DFT results

According to DFT (PBEsol), SnSr4Te5 (space group I4/mmm, No. 139) (remark: doubtful) has a mean electronic dielectric constant ε_∞ of 10.70 and an orientationally averaged refractive index in the long-wavelength limit of 3.271.
At the DFT (PBEsol) level, ZnScRbBr3Cl3 (space group P1, No. 1) shows a volume per atom of 31.0 Å³/atom.